DFT results

## hexagonal LaNi2In (P6_3/mmc)
DFT (PBEsol) results
ΔEf: -0.36 eV/atom

## BaSr2Ag6 (P6/mmm)
DFT (PBEsol) results
incompressibility: 42 GPa

## C15 ScAl2, yttrium on the scandium site, 1 in 8
AM05 results
D(E) averaged from about 0.4 eV below to about 0.4 eV above EF: 0.553 states/eV per atom

## trigonal Hf2ZrS3Se3 (P31m), sheet, 1 layer
DFT (r2SCAN) results
remark: doubtful
CBM depth below vacuum: 5.05 eV

## MgGe2I6 (C2/m)
hybrid DFT (HSE06) results
remark: doubtful: it includes the strain energy of another functional's geometry
ΔEf: -0.69 eV/atom

## orthorhombic Cd3HgS4(0 1 0) surface (Pmn2_1), 14.3 Å film
HLE17 results
CBM depth below vacuum: 5.50 eV

## Mg8ScPt6 (R-3)
PET-OMAD-S (machine-learned potential) results
remark: without LO-TO splitting
highest optical phonon frequency at Γ: 320 cm⁻¹

## Sc3Rh2 (P-3m1), (0001) surface, 11.0 Å film
DFT (r2SCAN) results
average nearest-neighbor distance ⟨dNN⟩: 2.728 angstrom
film thickness (nucleus to nucleus): 9.241 angstrom
shortest nearest-neighbor distance: 2.708 angstrom